Computed values

* defect in Si with 1 extra B and 3 missing Si (q = −1, structure 615006): DFT (r2SCAN) energy relative to the initial configuration -1.22 eV